Calculated properties

Q: What does r²SCAN+D3(BJ) give for monoclinic TiSn₂S₆ [C2/m]?
A: The volume is 21.9 Å³/atom.